H-decorated O vacancy near the interface of amorphous HfO2 on amorphous InGaZnO4, 6.3 Å deep in a-InGaZnO4, measured from interface 1 / HSE06 hybrid DFT (remark: one site in one model; includes a wider rearrangement of the stack; the passivant doesn't stay bonded at the defect; its depth differs with its charge; not checked against measurements) / EB, positive when bound, relative to interstitial H 5.8 Å deep in amorphous InGaZnO4, EF = E_CBM of amorphous InGaZnO4 -0.19 eV